Computed values

Compound, Space group, Functional, Result
V2Mn3Ge2, "R3m, rhombohedral", r2SCAN meta-GGA, ε_2^inter(3 eV) 15; ε_2^inter(5 eV) 11
LiUCl4, I41/a, r2SCAN+U, calculated bandgap energy 2.4 eV
K2F3, "Imma, orthorhombic", r2SCAN meta-GGA, formation energy from the elements -2.4 eV per atom
LaSn2Bi2, "Cmcm, orthorhombic", r2SCAN+rVV10, La 5d electron count per atom (filled states) 2.2; La 4f electron count per atom (filled states) 0.2; occupied La 4f band centre relative to E_F -1.24 eV; Sn 5s electron count per atom (filled states) 1.7; occupied Sn 5s band centre relative to E_F -6.57 eV; Sn 5p electron count per atom (filled states) 2.3
C20H16CoN6O10, "P-1, triclinic", r2SCAN+rVV10, Bader partial charge averaged over Co sites 1.43 e; Bader partial charge averaged over C sites 0.65 e; Bader partial charge averaged over O sites -1.25 e; Bader partial charge averaged over N sites -1.31 e; Bader partial charge averaged over H sites 0.37 e
Tl3Mn2HfTe6, "C2/m, monoclinic", r2SCAN+rVV10, Tl 6s electron count per atom (filled states) 1.9; occupied Tl 6s band centre relative to E_F -5.17 eV; Tl 6p electron count per atom (filled states) 1.1; Mn 3d electron count per atom (filled states) 5.4; occupied Mn 3d band centre relative to E_F -3.44 eV; Hf 5d electron count per atom (filled states) 2.7
KCe2PaO6(O2), "P2/m, monoclinic", r2SCAN + spin-orbit coupling, spin-splitting energy ΔE (VB) 0.00 meV; valence-band spin-splitting coefficient α 0.00 eV Å; conduction-band spin splitting 0.00 meV; spin-splitting parameter α of the conduction band 0.00 eV Å
Cs2BaP2O6, R-3m, r2SCAN meta-GGA, formation energy from the elements -2.6 eV per atom
NaTl3Nb4O9(PO4)2, Ama2, HSE06 hybrid DFT, calculated bandgap energy 3.7 eV
Ca6AgGa2, "P4_2/mnm, tetragonal", r2SCAN meta-GGA, ε_2^inter(0.5 eV) 60; ε_2^inter(0.75 eV) 58; ε_2^inter(1 eV) 56; ε_2^inter(1.25 eV) 36; ε_2^inter(1.5 eV) 25; ε_2^inter(2 eV) 12
YZn2Si2, "I4/mmm, tetragonal", r2SCAN meta-GGA, N_4d(E_F) of Y in states/(eV·Y atom) 0.53; N_3d(E_F) of Zn in states/(eV·Zn atom) 0.016; N_3p(E_F) of Si in states/(eV·Si atom) 0.27
Ni5Si, "Cm, monoclinic", r2SCAN meta-GGA, d_NN(Ni–Si) 2.35 Å; closest Ni–Ni contact distance 2.42 Å
PbNiCo3O8, "C2/m, monoclinic", HSE06 hybrid DFT, calculated bandgap energy 1.3 eV
CaEuU2O8, "R-3m, rhombohedral", r2SCAN meta-GGA, shear modulus G 62.2 GPa; modulus of elasticity in tension 166 GPa; Poisson coefficient 0.33; density 8.48 g/cm3; bulk modulus (K) 163 GPa; universal elastic anisotropy index 1.7
Ba2Au4SnSb3, "P-4m2, tetragonal", r2SCAN+rVV10, N_5d(E_F) of Ba in states/(eV·Ba atom) 0.22; N_5d(E_F) of Au in states/(eV·Au atom) 0.095; N_5s(E_F) of Sn in states/(eV·Sn atom) 0.025; N_5p(E_F) of Sn in states/(eV·Sn atom) 0.41; N_5s(E_F) of Sb in states/(eV·Sb atom) 0.027; N_5p(E_F) of Sb in states/(eV·Sb atom) 0.36
potassium pentafluorobismuthate(III) (K2BiF5), "Pnma, orthorhombic", r2SCAN meta-GGA, avg. Bader vol. (K) 19.3 Å^3; avg. Bader vol. (Bi) 17.8 Å^3; avg. Bader vol. (F) 16.5 Å^3
Ba(SeH)I, "C2/m, monoclinic", r2SCAN+rVV10, electron mass 3° off the c-axis 0.68 mₑ; m_e*[010] 0.87 mₑ; electron eff. mass (3° off the (100) normal) 1.6 mₑ
Fe4O5F3, "P-1, triclinic", r2SCAN+U, m_e* (DOS) 1.5 mₑ; N_C (300 K) 4.5e+19 cm⁻³; energy separation to the next conduction band of the same spin 0.57 eV; E_CBM(opposite spin) − E_CBM 1.26 eV; effective mass of holes 2.2 mₑ; hole DOS mass m_dh 3.0 mₑ
Ba2Ir2In, "Immm, orthorhombic", r2SCAN meta-GGA, formation energy from the elements -0.3 eV per atom
Cs3CaGe2Br9, "P-3m1, trigonal", r2SCAN+rVV10, mean energy of the filled bromine 4p states measured from the valence band edge -2.37 eV
Ca5(BO3)3F, Cm, r2SCAN meta-GGA, electron mass 7° off the c-axis 0.49 mₑ; m_e*[010] 0.70 mₑ; electron eff. mass (7° off the (100) normal) 0.71 mₑ
HfPd2Bi, "P4/mmm, tetragonal", r2SCAN meta-GGA, Bi 6p electron count per atom (filled states) 3.3; occupied Bi 6p band centre relative to E_F -3.68 eV
CoIr3, "P-6m2, hexagonal", r2SCAN meta-GGA, N(E_F) with SOC 0.92 per eV per atom; E_coh (SOC) 5.91 eV per atom
La4ZnTe3, "Cmmm, orthorhombic", r2SCAN+rVV10, unscreened Drude plasma energy 2.06 eV; lowest principal unscreened plasma frequency 1.79 eV; lowest plasmon frequency 10.72 eV; quasi-static Q_LSPR (−ε_1/ε_2) at 633 nm 0.06; solar absorptivity of the opaque material 57 %; light transmittance τ_v of a 10 nm layer 66 %